With MEAM (force field), we obtain for WNi3 (space group P6_3/mmc, #194) a volume of 12 Å³ per atom.
With r2SCAN meta-GGA, we obtain for Ir4Zn5 (space group I4/mmm) a heat of formation of -0.2 eV atom⁻¹.